Calculated properties

r²SCAN predicts that ZnGa2As2S in Imm2 has a magnetization M of 0.0 Bohr magnetons per atom.
r2SCAN+rVV10 gives Ga3GeSbAs2 in Imm2 a magnetization M of 0.0 Bohr magnetons per atom.
r²SCAN gives ordered Sn0.875Ge0.125Se2 in R-3m a magnetization M of 0.0 Bohr magnetons per atom.
r²SCAN predicts that Sr3Mg2CdZn3Sb6 in P2/m has a magnetization M of 0.0 Bohr magnetons per atom.
r2SCAN+U predicts that Ni11Ge2O16 in P-1 (remark: the magnetic order is undecided) has a magnetization M of 0.4 Bohr magnetons per atom.
r²SCAN gives dialuminum tritelluride in Cmc2_1 a magnetization M of 0.0 Bohr magnetons per atom.
r²SCAN predicts that Al4As2S3 in Pca21 has a magnetization M of 0.0 Bohr magnetons per atom.
r²SCAN predicts that MgHf2N3 in Cmmm has a magnetization M of 0.0 Bohr magnetons per atom.
r²SCAN predicts that Ti3N2Se in P-6m2 has a magnetization M of 0.0 Bohr magnetons per atom.
r²SCAN gives Cs2Ba2Mg7Ga4F24 in Fd-3m a magnetization M of 0.0 Bohr magnetons per atom.
r2SCAN+rVV10 predicts that vanadium antimonate in P2_1/m has a magnetization M of 0.0 Bohr magnetons per atom.
r²SCAN gives CeCo4B4-type HoRh4B4 (remark: 4f moments left out) a magnetization M of 0.0 Bohr magnetons per atom.